Simulation summary

Co2MoNb [Cmmm] by GGA-PBE → density of states within about 0.2 eV of the Fermi level 0.929 states/eV per atom, mean Fermi velocity 4.105 10⁵ m/s
MnFePtNi5 [P4/mmm], -2% biaxial strain in the (100) plane by optB88-vdW → density of states within about 0.2 eV of the Fermi level 0.799 states/eV per atom, spin polarisation near the Fermi level -30.75 %, largest spin moment on one atom 3.120 μB
HfTiMoN3 [P3m1] by WC → density of states within about 0.2 eV of the Fermi level 0.514 states/eV per atom
TiNbO4 [I-4m2] by RPBE → density of states within about 0.2 eV of the Fermi level 0.542 states/eV per atom, spin polarisation near the Fermi level 70.41 %, largest spin moment on one atom 0.398 μB
GeHfN2 [P4/mmm] by GGA-PBEsol → density of states within about 0.2 eV of the Fermi level 0.369 states/eV per atom, mean Fermi velocity 7.320 10⁵ m/s, shear modulus (Hill average) 83.23 GPa, Young's modulus (Hill average) 219.9 GPa, elastic constant C11 348.4 GPa, elastic constant C12 159.1 GPa
NbSe4W, 2D sheet, on the lattice of NbWS4 by r²SCAN → density of states within about 0.2 eV of the Fermi level 0.587 states/eV per atom
B4Ru [Pnnm], on the lattice of FeB4 by LDA → density of states within about 0.2 eV of the Fermi level 0.228 states/eV per atom
Si2Sn [I4/mmm] by GGA-PBEsol → density of states within about 0.2 eV of the Fermi level 0.463 states/eV per atom, mean Fermi velocity 11.55 10⁵ m/s, energy relative to the P-3m1 structure 128.0 meV/atom
AlRh [P63/mmc] by WC → density of states within about 0.2 eV of the Fermi level 0.620 states/eV per atom
tetragonal CsO2 [I4/mmm], at 6 GPa by r²SCAN → density of states within about 0.2 eV of the Fermi level 2.045 states/eV per atom, mean Fermi velocity 1.137 10⁵ m/s
Ge2NiPt [Pmc21] by GGA-PBEsol → density of states within about 0.2 eV of the Fermi level 0.286 states/eV per atom
Ag2BiSb [P-6m2] by r²SCAN → density of states within about 0.2 eV of the Fermi level 0.416 states/eV per atom, mean Fermi velocity 8.212 10⁵ m/s
Fe7W [Im-3m], +1.5% shear strain between [110] and [001] by PW91 → density of states within about 0.2 eV of the Fermi level 0.600 states/eV per atom, spin polarisation near the Fermi level -0.14 %, largest spin moment on one atom 2.433 μB, energy relative to the unstrained cell 1.039 meV/atom, shear stress 1.924 GPa
IrSi2V [Pmc21], -3% biaxial strain in the (001) plane, other dimensions held by r²SCAN → density of states within about 0.2 eV of the Fermi level 0.406 states/eV per atom, mean in-plane stress, positive in tension -18.06 GPa
AuCuPdSn [Pmm2], on the lattice of PdCuNiSn by GGA-PBE → density of states within about 0.2 eV of the Fermi level 0.326 states/eV per atom
Mg2ScTa [Pmm2], -1% biaxial strain in the (001) plane by vdW-DF2 → density of states within about 0.2 eV of the Fermi level 0.959 states/eV per atom
SeTe [P4/mmm], -0.75% uniaxial strain along [110] by LDA (VWN) → density of states within about 0.2 eV of the Fermi level 0.527 states/eV per atom, mean Fermi velocity 14.47 10⁵ m/s
C3Ta2V [Immm], +1.2% biaxial strain in the (001) plane by GGA-PBE → density of states within about 0.2 eV of the Fermi level 0.462 states/eV per atom, energy relative to the unstrained cell 5.550 meV/atom, mean in-plane stress, positive in tension 7.460 GPa
rock-salt LaS [Fm-3m] by r²SCAN+rVV10 → density of states within about 0.2 eV of the Fermi level 0.545 states/eV per atom, mean Fermi velocity 7.330 10⁵ m/s
CGe3 [P3m1] by GGA-PBEsol → density of states within about 0.2 eV of the Fermi level 0.195 states/eV per atom
MnO3Sb [R3m], -1% biaxial strain in the (0001) plane by RPBE → density of states within about 0.2 eV of the Fermi level 0.136 states/eV per atom, spin polarisation near the Fermi level 100 %, largest spin moment on one atom 3.693 μB
MoNi [P4/mmm] by WC → density of states within about 0.2 eV of the Fermi level 1.181 states/eV per atom, mean Fermi velocity 3.695 10⁵ m/s, Drude plasma energy (mean over directions) 6.706 eV, Drude plasma energy (in the basal plane) 7.145 eV, Drude plasma energy (along c) 5.726 eV, resistivity times mean free path, ρλ (mean over directions) 5.566 10⁻¹⁶ Ω m²
Heusler Fe2SnTi, -1.5% biaxial strain in the (001) plane, other dimensions held by PW91 (remark: doubtful) → density of states within about 0.2 eV of the Fermi level 0.108 states/eV per atom
CGe2Si [P3m1], at 1 GPa by LDA → density of states within about 0.2 eV of the Fermi level 0.414 states/eV per atom, mean Fermi velocity 6.531 10⁵ m/s